BaZnMnSe₃ (Cmcm, no. 63) / r2SCAN+rVV10 shifted to the HSE06 gap / calculated absorption onset relative to the band gap 0.67 eV / lowest photon energy with direct absorption coefficient α_dir ≥ 10 μm⁻¹ 3.57 eV / direct-transition absorption coefficient α(589 nm) 0.00 per μm / limiting efficiency of a 0.5-micrometre-thick solar cell based on the direct absorption spectrum 3.6 %
KAg₂UCl₈ (P1̄, no. 2) / r2SCAN+U shifted to the HSE06 gap / calculated absorption onset relative to the band gap 0.01 eV / lowest photon energy with direct absorption coefficient α_dir ≥ 10 μm⁻¹ 2.82 eV / direct-transition absorption coefficient α(589 nm) 2.5 per μm / limiting efficiency of a 0.5-micrometre-thick solar cell based on the direct absorption spectrum 29.3 %